First-principles data

Crystal & Symmetry & Case & Method & Remark & Result \\
\hline
ordered Cs$_{0.5}$Rb$_{0.5}$BrF & I4mm & - & PET-MAD-S 1.6 (machine-learned potential) & - & V/N 29.0 Å3/atom \\
copper aluminum ditelluride & Pm & at 0.5 GPa & MACE-MPA-0+D3(BJ) (machine-learned potential) & - & V/N 24.5 Å3/atom \\
Ti$_2$FeIr$_2$PdAl$_2$ & P$\bar{4}$m2 & biaxial ε$_∥$ = +1%, (001) plane & DFT-PBEsol & - & total magnetic moment per atom 0.07 Bohr magnetons per atom \\
VFeO$_3$ & R3c & - & PBEsol+SOC & - & electronic density of states near the Fermi level (within about 0.4 eV) 1.015 states/eV per atom; highest spin moment of any atom 3.484 μ_B; maximum absolute site-resolved orbital moment m$_{orb}$ 0.078 μ_B \\
Hf2SnS4Se2 & Cm & - & DD-r2SCANH+SOC & - & calculated E$_{gap}$ 1.12 eV \\
ordered Ba$_{0.5}$Sr$_{1.5}$SnTe$_3$ & Cm & - & DFT-HSE06 & - & calculated E$_{gap}$ 1.87 eV \\
MgTiIrGa & F-43m & - & PET-OMAD-S (machine-learned potential) & - & formation enthalpy -0.53 eV atom⁻¹ \\
CaLa$_2$Se$_3$ & P$\bar{3}$m1 & - & DFT-PBEsol & - & (ρλ)_ab 18.09 10⁻¹⁶ Ω m²; product of resistivity and electron mean free path along the c direction 59.11 10⁻¹⁶ Ω m²; VRH Poisson's ratio 0.276; v$_L$ (polycrystal) 4.401 km s⁻¹; shear sound speed (polycrystalline) 2.447 km s⁻¹; Debye temperature (elastic) 271.7 K \\
KY$_2$NbO$_6$ & R3 & - & DFT-PBEsol & without LO-TO splitting & highest Γ-point phonon frequency 682 cm^-1 \\
barium hexafluorotitanate & Fm$\bar{3}$m & - & DFT-PBEsol & - & formation enthalpy -3.66 eV atom⁻¹ \\
Y3Sc2InN6 & C2/m & - & TM & - & formation enthalpy -1.52 eV atom⁻¹ \\
magnesium gallium selenide & P$\bar{4}$2m & - & PBEsol+D3(BJ) & doubtful & m$_h$* (harmonic average over directions) 0.829 m_0 \\
TaMoIr$_2$ & I$\bar{4}$m2 & - & DFT-HSE06 & - & formation enthalpy -0.39 eV atom⁻¹ \\
Ti$_3$Fe & Immm & - & DFT-HSE06 & without LO-TO splitting & highest Γ-point phonon frequency 305 cm^-1 \\
LaAuS$_2$ & Pnnm & - & DFT-HSE06 & - & calculated E$_g$ (direct) 2.461 eV \\
CoPd2Al3 & P-3m1 & - & PET-OMAD-S (machine-learned potential) & - & shear sound speed (polycrystalline) 2.373 km s⁻¹; Debye temperature (elastic) 337.7 K \\
Ta$_4$Pt & R$\bar{3}$m & - & AM05 & - & V/N 17.0 Å3/atom \\
ordered Hg$_{0.75}$Mg$_{0.25}$S$_{0.5}$Se$_{0.5}$ & Cmm2 & - & DFT-PBEsol & - & Hill-averaged shear modulus G$_H$ 14.60 GPa; E$_{Hill}$ 40.17 GPa; VRH Poisson's ratio 0.376; v$_L$ (polycrystal) 3.309 km s⁻¹; shear sound speed (polycrystalline) 1.477 km s⁻¹; Debye temperature (elastic) 166.8 K \\
TiMg2 & P6/mmm & - & DFT-PBEsol & without LO-TO splitting & highest Γ-point phonon frequency 306 cm^-1 \\
Hf$_2$Ta$_3$VC$_6$ & P3m1 & - & PET-OMAD-S (machine-learned potential) & - & second-order elastic constant C$_{44}$ 214.1 GPa; VRH Poisson's ratio 0.236; v$_L$ (polycrystal) 6.333 km s⁻¹; shear sound speed (polycrystalline) 3.721 km s⁻¹; Debye temperature (elastic) 553.0 K \\
SrCa5S6 & C2/m & - & rSCAN & - & calculated E$_g$ (direct) 3.376 eV \\
BaSe3 & P-421m & +3.6% uniaxial strain along [100] & PET-MAD-S 1.6 (machine-learned potential) & - & energy relative to the unstrained structure 3.741 meV atom⁻¹; uniaxial normal stress (compression negative) 1.114 GPa \\
TaW$_5$ & Cmmm & - & DFT-HSE06 & - & formation enthalpy -0.08 eV atom⁻¹ \\
La$_2$Ag$_2$O$_5$ & C2/m & biaxial ε$_∥$ = -4.5%, (100) plane & DFT-PBEsol & without LO-TO splitting & highest Γ-point phonon frequency 647 cm^-1 \\
ordered Na$_2$Se$_{0.75}$S$_{0.25}$ & Pm$\bar{3}$m & - & PET-OMAD-S (machine-learned potential) & - & formation enthalpy -1.04 eV atom⁻¹ \\
RbGeH2 & C2 & - & DFT (LDA) & - & V/N 22.0 Å3/atom \\
In$_3$B$_2$As$_5$ & I$\bar{4}$m2 & - & BLYP & - & electronic density of states near the Fermi level (within about 0.2 eV) 0.072 states/eV per atom \\
ordered Cd$_{0.8}$Hg$_{0.2}$Te & R3m & - & TASK & - & m$_h$* (harmonic average over directions) 0.208 m_0 \\
BaAgGa$_3$ & I4mm & - & BLYP & - & V/N 25.8 Å3/atom \\
aluminum niobate & I$\bar{4}$m2 & - & DFT-PBEsol & - & formation enthalpy -2.87 eV atom⁻¹ \\
ordered Ti$_{1.5}$Zr$_{0.5}$CAs & P3m1 & - & PET-OMat-S (machine-learned potential) & - & second-order elastic constant C$_{44}$ 140.2 GPa; VRH Poisson's ratio 0.259; v$_L$ (polycrystal) 6.955 km s⁻¹; shear sound speed (polycrystalline) 3.969 km s⁻¹; Debye temperature (elastic) 543.2 K \\
GeBi$_4$Te$_7$ & P$\bar{3}$m1 & biaxial ε$_∥$ = -1%, (0001) plane & r2SCAN+rVV10 & - & strain along the (0001) plane normal 1.099 % \\